Simulation summary

2H-MoS₂, v_S, 2H polytype, at the measured lattice, charge 0, atom: Mo with 5 S at 2.36 to 2.39 Å, 2.4 Å from the defect by r2SCAN ΔSCF (remark: such values missed their lab check, which had only other elements) → ΔBE(Mo 3d) vs. defect-free bulk -0.13 eV, initial-state term of ΔE_B(Mo 3d) (defective minus perfect crystal) -0.04 eV, core-hole screening component of the molybdenum 3d XPS chemical shift vs. the defect-free crystal -0.09 eV